| formula | space group | case | method | remark | result |
|---|---|---|---|---|---|
| cubic MgO | Fm-3m | N-vacancy pair (N_O–Vac_O), charge -1, atom: Mg with 1 N at 2.05 Å and 4 O at 2.11 to 2.16 Å, 2.1 Å from the defect | PBEsol ΔSCF on r2SCAN geometries | such values missed their lab check, which had only other elements; the frozen core may make Mg's shifts 10 to 20% too large | Mg 2p core-electron binding energy shift (ΔCEBE) relative to the pristine lattice -1.22 eV |
| InGaZnO4 | P2/m | Mg on Zn's site next to interstitial F, Ga and Zn ordered in rows, charge -1, atom: Mg with 1 F at 1.91 Å and 5 O at 2.01 to 2.21 Å, part of the defect | HSE06 ΔSCF on r2SCAN geometries | such values missed their lab check, which had only other elements; the frozen core may make Mg's shifts 10 to 20% too large | Mg 2p BE shift referenced to the magnesium-on-zinc defect with charge 0 -0.41 eV |
| alpha-quartz O2Si | - | Mg-S pair (Mg_Si–S_O), charge 0, atom: Mg with 4 O at 1.85 to 2.20 Å, part of the defect | PBEsol ΔSCF on r2SCAN geometries | such values missed their lab check, which had only other elements; the frozen core may make Mg's shifts 10 to 20% too large | Mg 2p BE shift referenced to the magnesium-on-silicon defect with charge -2 3.88 eV |